As measured, MgO (Fm-3m) has a band gap of 7.83 eV. HSE06+D3(BJ) gives cubic MgO (F4̄3m, No. 216) a calculated energy band gap of 5.29 eV.

Experimentally, In2Ge2O7 (C2/m) has a band gap of 4.43 eV. HSE06@PBE gives thortveitite-type In₂Ge₂O₇ (C2/m, No. 12) a calculated energy band gap of 3.44 eV.

hybrid DFT (HSE06) predicts that cubic Ba₂Si (111) (Fm3̄m, No. 225) (4.6 Å thin film) has a calculated energy band gap of 0.45 eV.

HSE06@PBE predicts that a (010)-oriented film of CsRbAu₂Se₂ (approximately 11 Å thick, indexed in the unit cell of the ordered structure) has a calculated energy band gap of 2.43 eV.

DFT (PBE) gives trigonal In₂GaAs₂Sb (P3m1, No. 156) a calculated energy band gap of 0.00 eV.

DFT (LDA) predicts that monoclinic CsCrP₂Te₇ (C2, No. 5) (remark: doubtful: the gap is so narrow that the bands may be crossed or inverted) has a calculated energy band gap of 0.14 eV.

DFT (r2SCAN) gives tetragonal In₅PAs₄ (100) (I4̄m2, No. 119) (8.6 Å thin film) a calculated energy band gap of 1.21 eV.

DFT (PBE) predicts that tetragonal CdZn₂Te₃ (I4̄m2, No. 119) has a calculated energy band gap of 1.06 eV.

DFT (PBEsol) gives the (100) surface of Ru5Rh2 (C2/m) (13.2 Å film) a calculated energy band gap of 0.00 eV.

Experiment gives bulk SnS2 (CdI2 type, berndtite, P-3m1) a band gap of 2.2 eV. HSE06@PBE gives the (110) surface of SnS2 (I-42d) (8.1 Å film) a calculated energy band gap of 2.70 eV.

HSE06@PBE gives monoclinic AuAlS₃ (Cc, No. 9) a calculated energy band gap of 0.98 eV.

PBE+D3(BJ) gives orthorhombic SnGeO₄ (100) (Pmn2₁, No. 31) (9.3 Å thin film) a calculated energy band gap of 0.38 eV.